Calculated properties

formula & system & theory & remark & Bader charge of the reacting Mo atom in the activated complex [e] & Bader charge of the reacting O atom in the activated complex [e] & Bader charge of the reacting C atom in the activated complex [e] & Bader charge of the reacting Cl atom in the activated complex [e] \\
\hline
bare α-MoO3(010) & ligand transfer O* + CH3COCl → O-CO(CH3)* + Cl*, which hands Cl to a top Mo atom (originally bonded to 6 O), 1.29 nm² cell & r²SCAN+rVV10 & the slab may be too thin & 2.77 & -0.81 & 1.32 & -0.48 \\